r2SCAN+D3(BJ)-ATM gives the (101) MgSc2Ge2 surface (space group P4/mbm) (12.0 Å film) a surface energy γ of 1.77 J/m2.
optPBE-vdW predicts that the (11-20) BaPt3 surface (space group R-3m) (4.5 Å film) has a work function of 4.65 eV.
DFT (LDA) gives a neutral Sn vacancy in Mg4Ag3Sn (space group R-3m) (32-atom cell) an electronic density of states near the Fermi level (within about 0.4 eV) of 0.297 states/eV per atom.
DFT (LDA) gives Li8TeS3 (space group Pm-3m) an electron effective mass of 0.39 m_0.